At the r²SCAN+U level, the (12-32) surface of In3CrF6 [R-3] (ending in In over F (out of InF2), F, InF (out of InF2), 2 F and F, from the bulk band edges) shows an ionization energy of 5.10 eV. According to r²SCAN, a v_Ca (q = 0) center in CaIr2O6 [P-31m, No. 162] (Ca-rich) has a unrelaxed formation energy of 9.22 eV and a change of net moment of 2 μB. At the r²SCAN level, a v_Ge (q = 0) center in Hf3GeO8 [P-43m, No. 215] (Ge-rich) shows a change of net moment of 0.0 μB. According to r²SCAN, the β-niobium hemicarbide(0001) surface [P-31m, No. 162] (C-terminated, with 3 Nb beneath and, on the other side, terminated by 3 Nb, with 2 C beneath) has a mean surface energy of 3.28 J/m² and a mean tensile surface stress averaged over directions of 1.6 N/m. At the RPA+ on r²SCAN's orbitals level, vacancy-mediated Ba self-diffusion in fluorite-type barium difluoride (doubly negative) (remark: not checked against measurements) shows a migration barrier (one hop, over the shortest distance, 4.38 Å) of 2.18 eV. At the HSE06 level, the lithium tetrathiophosphate(100) surface [Pmn2_1, No. 31] (Li-terminated, with S beneath, from the bulk band edges) shows an electron affinity of 2.90 eV. At the r²SCAN with HSE06 band edges level, a v_Se center in Cu2Al2SeS3 [C2, No. 5] shows a zero phonon line (hole capture at charge -1) of 1.99 eV, a relaxation energy (hole capture at charge -1) of 0.26 eV, a mean phonon energy (hole capture at charge -1) of 31 meV, a lower bound on the Huang Rhys factor (hole capture at charge -1) of 8.2, a classical barrier to nonradiative capture (hole capture at charge -1) of 2.92 eV and an emission peak if radiative (hole capture at charge -1) of 1.73 eV. According to r²SCAN, the (110) surface of Ca5Pd2Au [I4/mcm] (ending in half a plane of Pd over 2 Ca) has a work function of 2.91 eV. At the r²SCAN+rVV10 with HSE06 band edges level, vanadium at the Mg position in Rb2Mg5As4 [Cmcm, No. 63] (site 8f at 0 0.36 0.61) shows a unpaired electrons (charge +2) of 1, a unpaired electrons (charge +1) of 2, a unpaired electrons (charge 0) of 3 and a unpaired electrons (charge -1) of 4. According to r²SCAN, the TaNbInC(10-11) surface [P-6m2, No. 187] (C-terminated, with In and Nb beneath) has a work function of 4.38 eV. At the r²SCAN with HSE06 band edges level, a v_Al center in Bi2Al4O9 [Pbam, No. 55] (site 4e at 0 0 0.26) (remark: further charges may be stable) shows a zero phonon line (electron capture at charge -2) of 1.90 eV, a relaxation energy (electron capture at charge -2) of 1.22 eV, a mean phonon energy (electron capture at charge -2) of 68 meV and a classical barrier to nonradiative capture (electron capture at charge -2) of 0.09 eV. According to r²SCAN, the (331) surface of La2Sn2O7 [Fd-3m] (ending in O over O and La3SnO4 and, on the other side, ending in 2 O over O) has a mean surface energy of 1.42 J/m² and a mean tensile surface stress averaged over directions of 1.2 N/m.